Calculated properties

With PBE+D3(BJ), we obtain for a two-dimensional crystal of PdNb2S3Se3 (#8) (1L) an average nearest-neighbor distance of 2.461 angstrom, a thickness excluding van der Waals radii of 3.824 angstrom, a unit cell dimension a of 3.283 angstrom and a unit-cell edge length b of 18.38 angstrom.
Calculations on the TiPtCuAl3(010) surface (#38) (7.4 Å thick layer) with DFT-r2SCAN yield a WF of 4.2 eV.
With DFT-PBEsol, we obtain for the (010) surface of PdNiSi (Amm2) (22.5 Å film) an average nearest-neighbor distance of 2.328 angstrom, a slab thickness between the outermost nuclei of 20.47 angstrom and a separation of the closest pair of atoms of 2.231 angstrom.
Calculations on Mg5Zn3O8 (#139) with DFT-PBE (remark: doubtful: it includes the strain energy of another functional's geometry) yield a mixing energy relative to ZnO and MgO in the Fm-3m structure of -5.792 meV atom⁻¹.
Calculations on a silver-on-copper substitution in CuCd2GaS4 (#121) (1 of 5 replaced) with r2SCAN+SOC (remark: doubtful: it includes the strain energy of another functional's geometry) yield an energy of substitution of 0.2 eV.
Calculations on W2GeSi3 (#74) with DFT-PBE yield a formation enthalpy of -0.2 eV atom⁻¹.
With MACE-MPA-0 (machine-learned potential), we obtain for PbSiGe2 (R3m) a formation enthalpy of 0.2 eV atom⁻¹.
With CHGNet 0.3.0 (machine-learned potential), we obtain for K2TlIn (#216) a cell volume per atom of 35 Å³ per atom.
With vdW-DF, we obtain for a two-dimensional crystal of InGaS2 (#160) (1L) (remark: doubtful) a VBM depth below vacuum of 6.6 eV.
With DFT-PBEsol, we obtain for Zr2TiNiSi4 (#6) a formation enthalpy of -0.7 eV atom⁻¹.
With optB86b-vdW+U, we obtain for ScTiBiAlO6 (#146) a magnetic moment of 0.1 Bohr magnetons per atom.
With DFT-PBEsol, we obtain for a neutral vacancy on the indium sublattice (site 3 of 5) in In5Al3N8 (#8) (32-atom host supercell, chemical potentials taken from the elemental phases) a defect formation energy of 6.3 eV.